First-principles data

Q: What does r2SCAN+rVV10 give for wurtzite GaN ((0001) film at 0% biaxial strain)?
A: The cell volume normalized per cation site is 22.61 Å^3, the lattice constant ratio (c/a) is 1.629, the average internal parameter u is 0.3767 and the in-plane film stress, averaged over the two in-plane directions (tensile > 0) is -0.1 GPa.

Task: estimate the PBEsol result for the Σ3 (77-5)/(-1 -1 11)[1-10] asymmetric tilt grain boundary in rock-salt MgO (remark: not checked against measurements; a lower structure may exist).
Answer: work of separation into two free surfaces 1.68 J/m^2

Task: estimate the PBEsol (partly with r2SCAN force constants) + T-matrix and Boltzmann transport result for antimony at the boron position (Sb(B)) in c-BP (neutral, 1e20 defects/cm³) (remark: the same calculation in r2SCAN missed its lab check; rough, as its electronic state depends on the k-points).
Answer: drop in κ_lat at T = 300 K 74 % and increase in thermal resistivity at 300 K 5.8 m K/kW

Task: estimate the RPBE ΔSCF on r2SCAN+rVV10 geometries result for an N atom (bonded to N, and to Ir of the surface) of intact adsorbed N2O on bare Ir(111) surface (coverage 0.98 per nm²) (remark: at best metastable, as a reacted form is lower).
Answer: N 1s core-electron binding energy (CEBE) from EF on a scale anchored to one measured line 397.41 eV

Q: What does DD-PBE0 on r2SCAN geometries give for Ru interstitial in a-Zr2Al2O7 (charge 0, mean over cells) (remark: not checked against measurements; a learned potential made the glass)?
A: The energy barrier to migrate 10 Å from the most stable site is 2.59 eV.

Task: estimate the HSE06 on r2SCAN+rVV10 geometries result for wurtzite AlN with 25% Sc on the cation sublattice ((0001) film at +2% biaxial strain, one quasi-random Al36Sc12N48 cell, lowest unconstrained path found for polarization reversal in 48 formula units).
Answer: computed energy gap (at the transition state) 3.88 eV

Task: estimate the CCSD(T)//PBE0-D3(BJ) result for the gas-phase reaction (CH3)3CNH2 → CH3C(CH3)CH3 + NH2 (remark: not checked against measurements).
Answer: heat of reaction, ΔH, at 298 K 356.5 kJ/mol

Q: What does transition-state theory on rev-vdW-DF2//r2SCAN+rVV10 (no better than guessing on published processes) give for the initial uptake of (2,4-dimethylpentadienyl)(ethylcyclopentadienyl)ruthenium after the inhibitor acetylacetone (enol) (100 Pa; a full layer wherever it stays) on clean Ru(0001) vs. methylated amorphous SiO2 as a proxy for SiOCH, with Si-CH3 and OH densities of 2.8 and 1.4 nm⁻² (precursor at 10 Pa) (remark: this method missed its lab check on sticking probabilities; first steps on ideal surfaces, not a film's selectivity; one patch of a glass that a learned potential made; the slab may have a lower form; this approach missed its lab check on selectivity; uptake on Ru(0001) may be too high; uptake on SiOCH may be too low)?
A: The log10 of the uptake rate ratio of Ru(0001) to SiOCH at 250 °C is -0.6 and the log10 of the uptake rate ratio of Ru(0001) to SiOCH at 350 °C is -0.6.

Q: What does RPBE//rev-vdW-DF2 give for *SiH2N(CH3)2 → *SiHN(CH3)2 + *H on CoSi2(111) (Si-terminated)?
A: The activation energy from the adsorbed reactant is 0.59 eV.

Task: estimate the ωB97M-V//ωB97X-D3(BJ) (ωB97X-V for some structures) result for the gas-phase oxidative addition Ru(C6H6) + SiH2Cl2 → RuH(SiHCl2)(C6H6) (remark: this method missed its lab check on transition metals' reaction enthalpies).
Answer: reaction enthalpy ΔHr (298 K) -239.9 kJ/mol, ΔG of reaction at 100 °C and 1 bar -175.7 kJ/mol, ΔG of reaction at 200 °C and 1 bar -157.7 kJ/mol, ΔG of reaction at 300 °C and 1 bar -139.9 kJ/mol and ΔG of reaction at 400 °C and 1 bar -122.1 kJ/mol

Task: estimate the a collision-limit estimate on ωB97M-V//PBE0-D3(BJ) result for the gas-phase reaction GaHEt2 → GaHEt + Et (remark: not checked against measurements).
Answer: upper limit of log10 k∞ (k∞ in s⁻¹) at 200 °C -12.5, upper limit of log10 k∞ (k∞ in s⁻¹) at 300 °C -6.8 and upper limit of log10 k∞ (k∞ in s⁻¹) at 400 °C -2.9

Q: What does DD-PBE0 on HSE06 geometries give for a manganese interstitial defect (Mn(i)) in diamond cubic Si (Fd-3m) (charge 0, spin 3/2, about C3v symmetry, nucleus: Si with 4 Si at 2.35 to 2.36 Å, 5.94 Å from the atom with the most spin, mean of 3 alike)?
A: The Voronoi spin population of the atom is 0.001 electrons.

Task: estimate the ωB97M-V/SMD//B3LYP-D4 result for the first transition state in the aqueous cleavage of the In-O bond of [In(OH)3-OSi(OH)3]⁻ (a cluster model of a silicate of In) by HF with H3O⁺ (3 further explicit waters, etchant at 1 mol/L, its parts already together, a path on which the metal first binds the new group; at this point: In-F forms).
Answer: In-O WBO (bond to leaving group) 0.53, central In atomic charge (IAO) 1.60 e, IAO partial charge of the leaving oxygen atom -1.07 e and Wiberg bond order of the In–F bond being formed 0.10

Q: What does r2SCAN+rVV10 give for Cl2 on the chlorinated (-111) surface of monoclinic HfO2, carrying 2.3 terminal and 6.9 bridging Cl per nm² (coverage 0.76 per nm², intact) (remark: not checked against measurements)?
A: The adsorption energy, defined as E(adsorbate/surface) − E(surface) − E(free adsorbate) is -0.32 eV.

Q: What does ωB97M-V//ωB97X-D3(BJ) give for gaseous Mo(NtBu)Cl2 (name: (tert-butylimido)dichloromolybdenum)?
A: The Mo 4d character of the orbital vacated on vertical ionization is 71 %, the Cl 3p character of the orbital vacated on vertical ionization is 26 % and the r.m.s. radius of the orbital that loses an electron on vertical ionisation is 1.6 Å.

Q: What does harmonic transition-state theory on optB88-vdW//rev-vdW-DF2 give for AlHBr(ads) → AlH(ads) + Br(ads) on Al-terminated γ-TiAl(110) (remark: the same calculation in rev-vdW-DF2 missed its lab check on barriers)?
A: The lg(k_fwd/s⁻¹) at 200 °C is 10.9, the lg(k_fwd/s⁻¹) at 300 °C is 11.2, the lg(k_fwd/s⁻¹) at 400 °C is 11.5 and the log10 kb (s⁻¹ per site, unit coverages) at 300 °C is 11.7.

Task: estimate the LDA result for polar orthorhombic (Pca21) ZrO2 with V on 12.5% of the cation sites and N on 6.25% of the anion sites (stress-free, one quasi-random Zr28V4O60N4 cell) (remark: not checked against measurements; a more distorted form of the stress-free polar phase is lower).
Answer: a lattice parameter 5.238 Å, lattice parameter b 4.988 Å and unit-cell edge c 5.021 Å

Task: estimate the optB88-vdW//rev-vdW-DF2 result for the reaction NiCp(NO)(g) + Si2H6(g) → NiSi2(s) + 2 C2H2(g) + CO(g) + 2 H2(g) + NH3(g) (remark: this method missed its lab check, putting depositions too far uphill).
Answer: electronic contribution to the reaction energy 1.12 eV, reaction Gibbs energy at 200 °C with all gaseous species at partial pressures of 1 bar -1.65 eV, reaction Gibbs energy at 300 °C with all gaseous species at partial pressures of 1 bar -2.19 eV and reaction Gibbs energy at 400 °C with all gaseous species at partial pressures of 1 bar -2.74 eV

Q: What does RPBE give for Ti impurity at the bcc-Mo Σ11(113)[1-10] STGB (one solute atom per 0.99 nm²) (remark: only its sign in r2SCAN was checked against measurements)?
A: The Rice-Wang change in work of separation per solute atom, solute at its most stable site on either fracture surface (negative if embrittling) is 0.24 eV.

Q: What does r2SCAN give for an O atom (bonded to 3 Ga; 2.73 Å from the defect) at interstitial H (charge -1; as H on metal; nearest metals Ga at 1.7 Å, In at 2.0 Å, Ga at 2.7 Å, In at 3.3 Å and In at 3.3 Å) in amorphous oxide of In and Ga in the atomic ratio 1:1 (remark: such values missed their lab check; a learned potential made the glass; usually not the lowest form at this charge)?
A: The ¹⁷O C_Q is 5.64 MHz and the EFG asymmetry parameter η is 0.22.

Task: estimate the r2SCAN+rVV10 result for the reaction C2H4(g) → C2H4* (addition to dangling bonds; one C atom bonds to each site) at two neighbouring top atoms (bare Si and bare Si) on 4H-SiC(0001), otherwise H-terminated (0.98 nm² cell) (remark: not checked against measurements; its electronic state is in doubt).
Answer: reaction energy ΔE, separated reactants → product -3.88 eV

Q: What does r2SCAN+rVV10//rev-vdW-DF2 give for the reaction MoO2(NH2)Cl2* → MoO2(HCl)(NH)Cl* on Mo/N-terminated β-Mo2N(001) (remark: the same calculation in rev-vdW-DF2 missed its lab check)?
A: The activation energy from the adsorbed reactant is 1.54 eV.

Q: What does rev-vdW-DF2 give for an ordered monolayer of the carboxylic acid C13H10O2 (R-COOH → RCOO* + H*, R = biphenyl-4-yl, H* on a surface anion) on bare α-Al2O3(0001) (remark: this kind of calculation missed its lab check)?
A: The packing density with the lowest energy per molecule among 2.56, 3.41 and 5.11 is 3.41 molecules/nm².

Q: What does HSE06 give for the hydrogen-nitrogen pair (H(i)–N(i)) in wurtzite AlN (charge +1, spin 1/2, about C1 symmetry, nucleus: N with 1 H at 1.03 Å, 1 N at 1.34 Å and 2 Al at 1.90 to 1.93 Å, part of the defect, 1.34 Å from the atom with the most spin)?
A: The ¹⁴N A-tensor eigenvalue of smallest magnitude is -8.56 MHz, the ¹⁴N principal hyperfine coupling constant (middle by magnitude) is -9.43 MHz, the ¹⁴N HFC tensor principal value of greatest magnitude is 25.7 MHz and the core polarisation term of the ¹⁴N isotropic HFCC is -10.7 MHz.

Q: What does r2SCAN+rVV10 give for the reaction SiMe3* → SiMe2* + Me* (further dissociation; following SiMe3(NMe2) → SiMe3* + NMe2*; the grafted Si is bonded to three W of the surface) on pristine W(110) surface (1.13 nm² cell)?
A: The TS bond length of the Si–C bond that is cleaved is 2.35 Å and the lower limit of the transition-state imaginary frequency is 219 cm⁻¹.

Q: What does HSE06 ΔSCF on r2SCAN+rVV10 geometries give for a Si atom (in ClH2OSi; bonded to H, O and Cl, and to O of the surface) of the adsorbed product of the step O-SiHCl2* + H2O → O-SiHCl(OH)* + HCl (earlier: SiHCl3 binds at O-H and loses Cl as HCl) on α-cristobalite SiO2(101) slab with single (Q3) silanols at a coverage of 4.9 nm⁻² (coverage 0.61 per nm²) (remark: not checked against measurements; the product may have lower forms)?
A: The shift in silicon 2p3/2 binding energy from that of silicon bonded to H and 3 Cl in SiHCl3 vapour is -1.06 eV.

Q: What does optB88-vdW//rev-vdW-DF2 give for *TiCl2 → *TiCl + *Cl on Al3Ti(110) (Al-terminated) (remark: the same calculation in rev-vdW-DF2 missed its lab check)?
A: The activation energy from the adsorbed reactant is 0.84 eV.

Task: estimate the RPBE on r2SCAN geometries result for Pt interstitial in a-Ta4N5 (relaxed from the largest voids, mean over sites) (remark: the same calculation in r2SCAN missed its lab check; a learned potential made the glass; other atoms move most in some hops; some hops end in hardly any well; single hops understate the barrier to diffusion).
Answer: minimum single-hop barrier 1.55 eV and saddle-point solution energy of the lowest-barrier hop vs. bulk Pt 1.88 eV

Q: What does PBE0-D3(BJ)//ωB97X-D3(BJ) give for the gas-phase dissociative ionization e⁻ + GaF3(PMe3) → GaF3 + PMe3⁺ + 2 e⁻ (remark: not checked against measurements)?
A: The 0 K thermochemical threshold energy is 9.34 eV.

Q: What does r2SCAN give for an O atom (bonded to 1 In and 2 Ga; 3.23 Å from the defect) at an O vacancy holding two H (charge +2; as one H on metal and a hydroxyl; the missing O was bonded to 3 In and 1 Zn; nearest metals In at 1.8 Å, Zn at 2.0 Å, In at 2.4 Å, In at 2.6 Å and Ga at 3.5 Å) in amorphous InGaZnO4 (remark: not checked against measurements; a learned potential made the glass; includes a lasting rearrangement of the glass; without the cell's charged background, about 0.2 eV higher per unit of positive charge; with the core hole its sign may differ)?
A: The initial-state O 1s core-level binding energy shift relative to the O average in the defect-free film is 0.07 eV and the initial-state O 1s core-level binding energy shift relative to the same atom in the defect-free structure is 0.03 eV.

Q: What does scalar-relativistic r2SCAN give for a free pair of neutral phosphorus and lanthanum atoms (lowest electronic state found)?
A: The highest occupied molecular orbital energy at a separation of 0.6 Å is -4.07 eV, the highest occupied molecular orbital energy at a separation of 0.7 Å is -4.16 eV, the highest occupied molecular orbital energy at a separation of 0.8 Å is -4.12 eV, the highest occupied molecular orbital energy at a separation of 0.9 Å is -3.44 eV, the highest occupied molecular orbital energy at a separation of 1 Å is -4.04 eV and the highest occupied molecular orbital energy at a separation of 1.1 Å is -2.73 eV.

Q: What does r2SCAN+rVV10 give for layered hexagonal AlN alloyed with Gd (33.3% of the cation sublattice), flat layers imposed (clamped to the wurtzite phase's (0001) plane at +3% biaxial strain, one quasi-random Al32Gd16N48 cell) (remark: the same calculation in HSE06 missed its lab check; 4f levels left out)?
A: The computed energy gap (counting any defect levels) is 1.69 eV.